compound; symmetry; method; bulk modulus K [GPa]
Z phase (CrTaN); -; PBEsol; 325
Pb2MnO3; Pmmn, #59; r²SCAN+U+rVV10; 37